Simulation summary

According to DFT (r2SCAN), the (211) surface of Ru2FeSi [Fm-3m] has a specific surface energy of 2.78 J/m2. According to DFT (r2SCAN), the (01-12) Fe8TaZr3 surface [R3m] has a specific surface energy of 2.47 J/m2.